Simulation summary

formula & space group & case & functional & result \\
\hline
Co$_7$Rh$_5$ & P3m1, No. 156 & - & TM & density of states within about 0.4 eV of the Fermi level 1.086 states/eV per atom; spin polarisation near the Fermi level -21.11 %; largest spin moment on one atom 1.959 μB \\
Al$_8$Ag$_2$Ni$_2$W$_3$Ru & Fmmm, No. 69 & cell parameters taken from RuW$_3$Ni$_2$Cu$_2$Al$_8$ & BEEF-vdW & density of states within about 0.4 eV of the Fermi level 0.449 states/eV per atom \\
Gd$_2$BaS$_3$ & C2/m, No. 12 & cell parameters taken from BaGd$_2$Se$_3$ & HSE06 & density of states within about 0.4 eV of the Fermi level 0.350 states/eV per atom; largest spin moment on one atom 7.179 μB \\
C$_{10}$H$_8$Cl$_2$AgI$_2$N$_2$ & P$\bar{1}$, No. 2 & (001) biaxial strain, ε$_∥$ = -3.6%, ε$_⊥$ = 0 & v2-sregTM & density of states within about 0.4 eV of the Fermi level 0.109 states/eV per atom \\
TiHfTe$_4$ & Imma, No. 74 & - & rVV10 & density of states within about 0.4 eV of the Fermi level 0.453 states/eV per atom; energy relative to the P2/c structure 28.78 meV/atom \\
Ir7Ni5 & Pmm2 & on the lattice of Co7Ni5 & HSE12s & density of states within about 0.4 eV of the Fermi level 0.694 states/eV per atom \\
PdRu$_3$Sc$_4$ & Cmmm, No. 65 & - & PBEsol & density of states within about 0.4 eV of the Fermi level 0.592 states/eV per atom \\
lanthanum copper oxide & Cmce, No. 64 & (001) biaxial strain, ε$_∥$ = +2%, ε$_⊥$ = 0 & WC & density of states within about 0.4 eV of the Fermi level 0.167 states/eV per atom \\
Pt$_{10}$Mn$_2$AsP & I4/mmm, No. 139 & AFM, alternating (101) planes & PBEsol & density of states within about 0.4 eV of the Fermi level 0.591 states/eV per atom; largest spin moment on one atom 3.975 μB; energy relative to the ferromagnetic start 86.60 meV per Mn atom \\
TaWMo2Se8 & P-6m2 & +3% biaxial strain in the (0001) plane & r²SCAN+rVV10 & density of states within about 0.4 eV of the Fermi level 0.199 states/eV per atom; energy relative to the unstrained cell 24.89 meV/atom; mean in-plane stress, positive in tension 6.144 GPa \\
MgHg2Hf3Ti3Ag3 & Cmm2 & +0.5% uniaxial strain along [010] & r²SCAN+SOC & density of states within about 0.4 eV of the Fermi level 0.559 states/eV per atom \\
GaIn$_5$N$_5$As & Cm, No. 8 & +1% (001) biaxial strain & PBEsol & density of states within about 0.4 eV of the Fermi level 0.075 states/eV per atom; energy relative to the unstrained cell 1.802 meV/atom; mean in-plane stress, positive in tension 1.800 GPa \\